Computed values

r2SCAN+rVV10 run on Y8AsP3Te4 in R-3m finished: shear modulus = 50.4 GPa, Young's modulus = 124 GPa, Poisson ratio = 0.23, density = 5.56 g/cm³, hydrostatic bulk modulus = 77.6 GPa, universal anisotropy index = 0.81